{"formula": "CdI2-type platinum diselenide", "case": "neutral platinum-site vacancy (VPt), supercell of 27 atoms", "xc": "PBE+D3(BJ)", "average DOS within approximately ±0.4 eV of the Fermi level [states/eV per atom]": 0.294}
{"formula": "Ga3AlN2P2", "sg": "Cmm2", "xc": "r2SCAN", "remark": "doubtful: it includes the strain energy of another functional's geometry", "E_form [eV per atom]": -0.48}
{"formula": "Cu2InAlO4", "sg": "R-3m", "case": "(11-20) surface plane, 6.1 Å thick", "xc": "RPBE+D3", "theoretical smallest direct gap [eV]": 0.405}
{"formula": "ordered TiGa0.5Al0.5", "sg": "Pmmm", "case": "(110) surface plane, 4.6 Å thick", "xc": "PBEsol", "theoretical E_gap [eV]": 0.00}
{"formula": "thorite (thorium orthosilicate)", "case": "(110) surface plane, 12.6 Å thick", "xc": "SevenNet-0 (machine-learned potential)", "γ_surf [J m⁻²]": 1.11}
{"formula": "Hf2SSe2Te", "sg": "P3m1", "case": "+1.2% biaxial strain in the (0001) plane, indexed on the ordered cell", "xc": "optB86b-vdW", "average DOS within approximately ±0.4 eV of the Fermi level [states/eV per atom]": 0.169}
{"formula": "ordered Ge0.8Si0.2", "sg": "C2/m", "case": "substitutional bismuth impurity at the germanium site (BiGe) (site 2 of 4), site fraction 1/24", "xc": "PBE", "remark": "doubtful", "substitution energy [eV]": 1.15}
{"formula": "LiOsO3", "sg": "R-3c", "xc": "PBEsol", "average DOS within approximately ±0.2 eV of the Fermi level [states/eV per atom]": 0.534}